Computed values

Calculations on V4CrRu [Cmmm, no. 65] with r2SCAN meta-GGA yield a net magnetization of 0.0 μ_B/atom.